| crystal | case | functional | remark | mean Bader charge of the Ge bonded to it (before the kick) [e] |
|---|---|---|---|---|
| clean Ge(100)-p(2×2) (buckled dimers) + 0.8 HCl/nm² | recoil ejection of Cl from the surface, chlorine at the very top of the slab, attached through 1 Cl–Ge bond, recoiling perpendicularly outward, 0 K, 1.28 nm² cell | r2SCAN | Bader's method divides the host's own bonds unreliably | 0.45 |